Simulation summary

Task: estimate the r²SCAN result for the S_N–Vac_Ga center in wurtzite gallium nitride (remark: S_N–v_Ga can rearrange into a lower defect).
Answer: lowest energy found relative to the nearest pair (charge -2, 3.23 Å apart) 1.61 eV, lowest energy found relative to the nearest pair (charge -2, 3.73 Å apart) 1.80 eV, lowest energy found relative to the nearest pair (charge -2, 3.74 Å apart) 1.81 eV and lowest energy found relative to the nearest pair (charge -2, 4.54 Å apart) 1.83 eV

Q: What does r²SCAN give for the In_Hf–Nb_Hf center in monoclinic hafnium oxide?
A: The lowest energy found relative to the nearest pair (charge 0, 4.54 Å apart) is 0.15 eV.

Q: What does r²SCAN give for Al on Si's site next to Ge on Si's site in beta-Si3N4 (P63/m)?
A: The lowest energy found relative to the nearest pair (charge -1, 3.89 Å apart) is -0.09 eV.

Task: estimate the r²SCAN result for the Mg_In–N_P center in zinc-blende indium phosphide (F-43m).
Answer: lowest energy found relative to the nearest pair (charge -1, 4.9 Å apart) 0.40 eV

Task: estimate the r²SCAN result for the Ga_In–Mo_In center in c-indium oxide.
Answer: lowest energy found relative to the nearest pair (charge +3, 5.08 Å apart) 0.32 eV and lowest energy found relative to the nearest pair (charge +3, 5.13 Å apart) 0.32 eV

Q: What does r²SCAN give for the N_S–Vac_S center in 2H-tungsten disulfide?
A: The lowest energy found relative to the nearest pair (charge -1, 4.44 Å apart) is 0.06 eV and the lowest energy found relative to the nearest pair (charge -1, 4.74 Å apart) is 0.09 eV.

Task: estimate the r²SCAN result for the Sc_Zr–Vac_O center in m-zirconia.
Answer: lowest energy found relative to the nearest pair (charge +1, 3.61 Å apart) 0.46 eV, lowest energy found relative to the nearest pair (charge +1, 3.75 Å apart) 0.51 eV, lowest energy found relative to the nearest pair (charge +1, 3.96 Å apart) 0.47 eV, lowest energy found relative to the nearest pair (charge +1, 4.31 Å apart) 0.47 eV, lowest energy found relative to the nearest pair (charge +1, 4.57 Å apart) 0.47 eV and lowest energy found relative to the nearest pair (charge +1, 4.81 Å apart) 0.49 eV

Q: What does r²SCAN give for Be on B's site next to Si on B's site in cubic BAs (F-43m)?
A: The lowest energy found relative to the nearest pair (charge 0, 4.78 Å apart) is 0.15 eV.